{"formula": "CaAcGe3", "sg": "Cmcm", "xc": "DFT (r2SCAN)", "ΔHf [eV/atom]": -0.7}